Relaxed structures from a DFT study of CH3 adsorbed on Si-terminated NiSi2(111) precovered with 3.5 CH3 per nm²

They can include metastable forms and reference structures, such as a clean host or a free molecule. Learned potentials proposed many of the starting structures, and made any amorphous part.

A slab (C5H15Ni36Si72), relaxed in rev-vdW-DF2 with the first 54 atoms held:
128
Lattice="11.5344 0 0 -5.7672 9.9891 0 0 0 27.5" pbc="T T F"
Si 0 2.22 6
Si 3.845 2.22 6
Si 7.69 2.22 6
Si -1.922 5.55 6
Si 1.922 5.55 6
Si 5.767 5.55 6
Si -3.845 8.879 6
Si 0 8.879 6
Si 3.845 8.879 6
Ni 1.922 1.11 6.785
Ni 5.767 1.11 6.785
Ni 9.612 1.11 6.785
Ni 0 4.44 6.785
Ni 3.845 4.44 6.785
Ni 7.69 4.44 6.785
Ni -1.922 7.769 6.785
Ni 1.922 7.769 6.785
Ni 5.767 7.769 6.785
Si 0 0 7.57
Si 3.845 0 7.57
Si 7.69 0 7.57
Si -1.922 3.33 7.57
Si 1.922 3.33 7.57
Si 5.767 3.33 7.57
Si -3.845 6.659 7.57
Si 0 6.659 7.57
Si 3.845 6.659 7.57
Si 1.922 1.11 9.139
Si 5.767 1.11 9.139
Si 9.612 1.11 9.139
Si 0 4.44 9.139
Si 3.845 4.44 9.139
Si 7.69 4.44 9.139
Si -1.922 7.769 9.139
Si 1.922 7.769 9.139
Si 5.767 7.769 9.139
Ni 0 0 9.924
Ni 3.845 0 9.924
Ni 7.69 0 9.924
Ni -1.922 3.33 9.924
Ni 1.922 3.33 9.924
Ni 5.767 3.33 9.924
Ni -3.845 6.659 9.924
Ni 0 6.659 9.924
Ni 3.845 6.659 9.924
Si 0 2.22 10.709
Si 3.845 2.22 10.709
Si 7.69 2.22 10.709
Si -1.922 5.55 10.709
Si 1.922 5.55 10.709
Si 5.767 5.55 10.709
Si -3.845 8.879 10.709
Si 0 8.879 10.709
Si 3.845 8.879 10.709
Si -1.89 3.312 12.287
Si 1.955 3.309 12.285
Si 5.798 3.311 12.297
Si -3.816 6.64 12.285
Si 0.032 6.64 12.284
Si 3.875 6.641 12.286
Si -5.736 9.971 12.274
Si -1.889 9.968 12.286
Si 1.954 9.975 12.286
Ni 0.035 2.196 13.038
Ni -1.887 5.534 13.043
Ni 1.952 5.529 13.044
Ni -3.815 8.86 13.036
Ni 0.038 8.856 13.042
Ni 3.879 8.864 13.038
Ni 3.873 2.194 13.053
Ni 7.728 2.201 13.053
Ni 5.799 5.535 13.051
Si 1.951 1.087 13.846
Si 5.807 1.09 13.83
Si 9.651 1.086 13.847
Si 0.035 4.417 13.826
Si 3.877 4.413 13.83
Si 7.721 4.425 13.831
Si -1.891 7.75 13.824
Si 1.959 7.751 13.825
Si 5.804 7.755 13.845
Si 0.066 2.188 15.452
Si 3.9 2.186 15.501
Si 7.75 2.182 15.5
Si -1.864 5.521 15.486
Si 1.975 5.512 15.488
Si 5.828 5.521 15.501
Si -3.788 8.836 15.451
Si 0.065 8.841 15.488
Si 3.896 8.852 15.454
Ni 1.977 1.059 16.119
Ni 5.821 1.071 16.087
Ni 9.686 1.081 16.12
Ni 0.051 4.399 16.083
Ni 3.902 4.412 16.087
Ni 7.754 4.404 16.087
Ni -1.866 7.743 16.08
Ni 1.99 7.733 16.082
Ni 5.815 7.75 16.119
Si -1.864 3.314 16.918
Si 1.977 3.294 16.943
Si 5.824 3.297 16.943
Si -3.788 6.63 16.944
Si 0.056 6.627 16.936
Si 3.886 6.623 16.922
Si -1.856 9.944 16.918
Si -5.712 9.958 16.903
Si 1.982 9.956 16.944
C 1.939 3.228 18.838
C 5.821 3.298 18.843
C 0.057 6.628 18.837
C -3.832 6.699 18.839
C 2.057 9.953 18.839
H 7.964 0.991 19.207
H 2.756 2.59 19.205
H 5.075 2.583 19.219
H 0.98 2.795 19.164
H 6.813 3.01 19.22
H 5.574 4.302 19.218
H -0.677 5.899 19.212
H 6.74 6.31 19.203
H 1.055 6.356 19.212
H -0.207 7.627 19.212
H -3.728 7.746 19.163
H 2.914 9.342 19.164
H 2.049 4.235 19.267
H -3.016 6.101 19.271
H 1.132 9.54 19.267

A slab (C5H15Ni36Si72), relaxed in rev-vdW-DF2 with the first 54 atoms held:
128
Lattice="11.5344 0 0 -5.7672 9.9891 0 0 0 27.5" pbc="T T F"
Si 0 2.22 6
Si 3.845 2.22 6
Si 7.69 2.22 6
Si -1.922 5.55 6
Si 1.922 5.55 6
Si 5.767 5.55 6
Si -3.845 8.879 6
Si 0 8.879 6
Si 3.845 8.879 6
Ni 1.922 1.11 6.785
Ni 5.767 1.11 6.785
Ni 9.612 1.11 6.785
Ni 0 4.44 6.785
Ni 3.845 4.44 6.785
Ni 7.69 4.44 6.785
Ni -1.922 7.769 6.785
Ni 1.922 7.769 6.785
Ni 5.767 7.769 6.785
Si 0 0 7.57
Si 3.845 0 7.57
Si 7.69 0 7.57
Si -1.922 3.33 7.57
Si 1.922 3.33 7.57
Si 5.767 3.33 7.57
Si -3.845 6.659 7.57
Si 0 6.659 7.57
Si 3.845 6.659 7.57
Si 1.922 1.11 9.139
Si 5.767 1.11 9.139
Si 9.612 1.11 9.139
Si 0 4.44 9.139
Si 3.845 4.44 9.139
Si 7.69 4.44 9.139
Si -1.922 7.769 9.139
Si 1.922 7.769 9.139
Si 5.767 7.769 9.139
Ni 0 0 9.924
Ni 3.845 0 9.924
Ni 7.69 0 9.924
Ni -1.922 3.33 9.924
Ni 1.922 3.33 9.924
Ni 5.767 3.33 9.924
Ni -3.845 6.659 9.924
Ni 0 6.659 9.924
Ni 3.845 6.659 9.924
Si 0 2.22 10.709
Si 3.845 2.22 10.709
Si 7.69 2.22 10.709
Si -1.922 5.55 10.709
Si 1.922 5.55 10.709
Si 5.767 5.55 10.709
Si -3.845 8.879 10.709
Si 0 8.879 10.709
Si 3.845 8.879 10.709
Si -1.894 3.308 12.286
Si 1.951 3.311 12.298
Si 5.797 3.314 12.284
Si -3.813 6.641 12.275
Si 0.032 6.639 12.296
Si 3.876 6.642 12.288
Si -5.734 9.969 12.276
Si -1.889 9.973 12.283
Si 1.955 9.972 12.285
Ni 0.029 2.19 13.044
Ni 3.876 2.199 13.049
Ni 7.721 2.202 13.049
Ni -1.896 5.529 13.041
Ni 5.805 5.54 13.04
Ni -3.811 8.858 13.029
Ni 0.031 8.861 13.048
Ni 3.888 8.861 13.038
Ni 1.958 5.531 13.066
Si 1.959 1.084 13.825
Si 5.802 1.091 13.85
Si 9.641 1.088 13.848
Si 0.025 4.413 13.801
Si 3.891 4.421 13.827
Si 7.721 4.417 13.847
Si -1.89 7.753 13.824
Si 1.964 7.76 13.824
Si 5.807 7.753 13.844
Si -3.785 8.849 15.438
Si 0.05 2.188 15.489
Si 3.898 2.177 15.491
Si 7.753 2.192 15.465
Si -1.871 5.511 15.489
Si 1.983 5.519 15.547
Si 5.823 5.527 15.455
Si 0.048 8.849 15.492
Si 3.913 8.842 15.453
Ni 0.053 4.406 16.045
Ni 1.967 1.067 16.081
Ni 5.835 1.083 16.126
Ni 9.668 1.064 16.124
Ni 3.915 4.402 16.086
Ni 7.733 4.412 16.123
Ni -1.879 7.733 16.08
Ni 5.839 7.744 16.119
Ni 1.985 7.753 16.083
Si -1.862 3.301 16.942
Si 1.972 3.291 16.929
Si 5.816 3.308 16.912
Si -3.778 6.644 16.916
Si 0.05 6.626 16.927
Si 3.909 6.632 16.937
Si 1.982 9.95 16.907
Si -5.695 9.959 16.913
Si -1.874 9.953 16.948
C 2.003 3.257 18.831
C 9.604 3.271 18.836
C 0.04 6.692 18.828
C 3.987 6.67 18.831
C -1.88 9.965 18.843
H 8.693 2.735 19.146
H 3.88 1.011 19.214
H 1.298 2.499 19.201
H -1.054 2.749 19.247
H 3.015 3.006 19.179
H 1.728 4.235 19.249
H -1.97 4.295 19.237
H 4.916 6.18 19.161
H -0.949 6.396 19.209
H 0.259 7.716 19.16
H 3.992 7.717 19.171
H -2.774 9.439 19.214
H -0.979 9.467 19.229
H 0.802 6.025 19.252
H 3.128 6.15 19.28

A slab (C5H15Ni36Si72), relaxed in rev-vdW-DF2 with the first 54 atoms held:
128
Lattice="11.5344 0 0 -5.7672 9.9891 0 0 0 27.5" pbc="T T F"
Si 0 2.22 6
Si 3.845 2.22 6
Si 7.69 2.22 6
Si -1.922 5.55 6
Si 1.922 5.55 6
Si 5.767 5.55 6
Si -3.845 8.879 6
Si 0 8.879 6
Si 3.845 8.879 6
Ni 1.922 1.11 6.785
Ni 5.767 1.11 6.785
Ni 9.612 1.11 6.785
Ni 0 4.44 6.785
Ni 3.845 4.44 6.785
Ni 7.69 4.44 6.785
Ni -1.922 7.769 6.785
Ni 1.922 7.769 6.785
Ni 5.767 7.769 6.785
Si 0 0 7.57
Si 3.845 0 7.57
Si 7.69 0 7.57
Si -1.922 3.33 7.57
Si 1.922 3.33 7.57
Si 5.767 3.33 7.57
Si -3.845 6.659 7.57
Si 0 6.659 7.57
Si 3.845 6.659 7.57
Si 1.922 1.11 9.139
Si 5.767 1.11 9.139
Si 9.612 1.11 9.139
Si 0 4.44 9.139
Si 3.845 4.44 9.139
Si 7.69 4.44 9.139
Si -1.922 7.769 9.139
Si 1.922 7.769 9.139
Si 5.767 7.769 9.139
Ni 0 0 9.924
Ni 3.845 0 9.924
Ni 7.69 0 9.924
Ni -1.922 3.33 9.924
Ni 1.922 3.33 9.924
Ni 5.767 3.33 9.924
Ni -3.845 6.659 9.924
Ni 0 6.659 9.924
Ni 3.845 6.659 9.924
Si 0 2.22 10.709
Si 3.845 2.22 10.709
Si 7.69 2.22 10.709
Si -1.922 5.55 10.709
Si 1.922 5.55 10.709
Si 5.767 5.55 10.709
Si -3.845 8.879 10.709
Si 0 8.879 10.709
Si 3.845 8.879 10.709
Si -1.892 3.311 12.273
Si 1.956 3.311 12.286
Si 5.798 3.311 12.298
Si -3.813 6.641 12.274
Si 0.032 6.64 12.275
Si 3.877 6.644 12.295
Si -5.737 9.97 12.283
Si -1.888 9.968 12.288
Si 1.954 9.971 12.294
Ni 0.034 2.207 13.038
Ni 7.73 2.208 13.049
Ni -1.886 5.53 13.03
Ni 1.946 5.526 13.042
Ni 5.81 5.534 13.05
Ni 0.027 8.848 13.044
Ni -3.805 8.854 13.038
Ni 3.874 2.195 13.062
Ni 3.88 8.864 13.06
Si 1.948 1.083 13.82
Si 5.81 1.083 13.804
Si 9.652 1.094 13.843
Si 0.031 4.419 13.84
Si 3.88 4.428 13.8
Si 7.734 4.424 13.84
Si -1.889 7.743 13.841
Si 1.961 7.75 13.827
Si 5.807 7.753 13.844
Si 0.062 2.196 15.447
Si -1.864 5.519 15.413
Si -3.779 8.846 15.447
Si 3.9 2.184 15.547
Si 7.745 2.185 15.488
Si 1.974 5.515 15.486
Si 5.82 5.516 15.491
Si 0.051 8.845 15.486
Si 3.898 8.845 15.502
Ni 5.826 1.074 16.049
Ni 3.898 4.41 16.045
Ni 1.968 1.07 16.081
Ni 9.681 1.086 16.12
Ni 0.039 4.414 16.117
Ni 7.761 4.416 16.116
Ni -1.868 7.718 16.118
Ni 1.969 7.732 16.085
Ni 5.837 7.742 16.122
Si -1.863 3.305 16.89
Si 1.981 3.304 16.93
Si 5.819 3.295 16.926
Si -3.783 6.63 16.888
Si 0.067 6.634 16.916
Si 3.895 6.623 16.941
Si -5.698 9.968 16.897
Si -1.857 9.955 16.932
Si 1.973 9.956 16.941
C 1.861 3.312 18.825
C 5.906 3.36 18.822
C 3.925 6.677 18.838
C -1.91 9.861 18.827
C 2.046 9.967 18.838
H 0.973 2.736 19.125
H 5.981 4.407 19.149
H -2.864 9.406 19.134
H 7.764 1.01 19.215
H 6.808 2.836 19.167
H 1.748 4.346 19.184
H 4.76 6.076 19.226
H 4.071 7.714 19.172
H -1.086 9.226 19.187
H 2.999 9.531 19.169
H 3.944 0.867 19.285
H 2.751 2.864 19.29
H 5.022 2.9 19.288
H 2.979 6.297 19.253
H 1.217 9.383 19.264

A slab (C5H15Ni36Si72), relaxed in rev-vdW-DF2 with the first 54 atoms held:
128
Lattice="11.5344 0 0 -5.7672 9.9891 0 0 0 27.5" pbc="T T F"
Si 0 2.22 6
Si 3.845 2.22 6
Si 7.69 2.22 6
Si -1.922 5.55 6
Si 1.922 5.55 6
Si 5.767 5.55 6
Si -3.845 8.879 6
Si 0 8.879 6
Si 3.845 8.879 6
Ni 1.922 1.11 6.785
Ni 5.767 1.11 6.785
Ni 9.612 1.11 6.785
Ni 0 4.44 6.785
Ni 3.845 4.44 6.785
Ni 7.69 4.44 6.785
Ni -1.922 7.769 6.785
Ni 1.922 7.769 6.785
Ni 5.767 7.769 6.785
Si 0 0 7.57
Si 3.845 0 7.57
Si 7.69 0 7.57
Si -1.922 3.33 7.57
Si 1.922 3.33 7.57
Si 5.767 3.33 7.57
Si -3.845 6.659 7.57
Si 0 6.659 7.57
Si 3.845 6.659 7.57
Si 1.922 1.11 9.139
Si 5.767 1.11 9.139
Si 9.612 1.11 9.139
Si 0 4.44 9.139
Si 3.845 4.44 9.139
Si 7.69 4.44 9.139
Si -1.922 7.769 9.139
Si 1.922 7.769 9.139
Si 5.767 7.769 9.139
Ni 0 0 9.924
Ni 3.845 0 9.924
Ni 7.69 0 9.924
Ni -1.922 3.33 9.924
Ni 1.922 3.33 9.924
Ni 5.767 3.33 9.924
Ni -3.845 6.659 9.924
Ni 0 6.659 9.924
Ni 3.845 6.659 9.924
Si 0 2.22 10.709
Si 3.845 2.22 10.709
Si 7.69 2.22 10.709
Si -1.922 5.55 10.709
Si 1.922 5.55 10.709
Si 5.767 5.55 10.709
Si -3.845 8.879 10.709
Si 0 8.879 10.709
Si 3.845 8.879 10.709
Si -1.89 3.312 12.287
Si 1.956 3.309 12.285
Si 5.798 3.311 12.297
Si -3.815 6.64 12.285
Si 0.033 6.64 12.284
Si 3.876 6.641 12.286
Si -5.736 9.971 12.274
Si -1.888 9.968 12.286
Si 1.955 9.975 12.286
Ni 0.036 2.196 13.038
Ni -1.887 5.534 13.043
Ni 1.953 5.529 13.043
Ni -3.814 8.86 13.036
Ni 0.038 8.856 13.042
Ni 3.88 8.864 13.038
Ni 3.873 2.194 13.052
Ni 7.729 2.201 13.053
Ni 5.799 5.536 13.051
Si 1.952 1.086 13.847
Si 5.808 1.089 13.83
Si 9.652 1.086 13.847
Si 0.036 4.417 13.826
Si 3.878 4.413 13.829
Si 7.722 4.425 13.831
Si -1.89 7.75 13.824
Si 1.96 7.751 13.825
Si 5.804 7.755 13.845
Si 0.066 2.188 15.452
Si 3.9 2.186 15.501
Si 7.75 2.181 15.5
Si -1.864 5.521 15.486
Si 1.975 5.512 15.488
Si 5.829 5.521 15.501
Si -3.788 8.836 15.452
Si 0.066 8.841 15.488
Si 3.897 8.852 15.454
Ni 1.977 1.059 16.12
Ni 5.821 1.07 16.087
Ni 9.686 1.081 16.121
Ni 0.051 4.399 16.083
Ni 3.902 4.412 16.087
Ni 7.755 4.404 16.087
Ni -1.865 7.743 16.08
Ni 1.99 7.733 16.082
Ni 5.815 7.749 16.119
Si -1.863 3.314 16.918
Si 1.978 3.294 16.942
Si 5.824 3.296 16.942
Si -3.787 6.629 16.943
Si 0.056 6.626 16.934
Si 3.886 6.622 16.922
Si -1.856 9.944 16.918
Si -5.711 9.958 16.904
Si 1.981 9.956 16.943
C 1.942 3.233 18.837
C 5.821 3.297 18.843
C 0.056 6.628 18.835
C -3.831 6.695 18.838
C 2.054 9.954 18.838
H 7.961 0.993 19.205
H 2.76 2.595 19.204
H 5.077 2.578 19.217
H 0.983 2.801 19.165
H 6.814 3.014 19.221
H 5.569 4.3 19.217
H -0.679 5.902 19.21
H 6.741 6.303 19.201
H 1.053 6.356 19.211
H -0.206 7.629 19.209
H -3.732 7.742 19.163
H 2.908 9.342 19.166
H 2.053 4.241 19.263
H -3.014 6.099 19.269
H 1.126 9.544 19.265
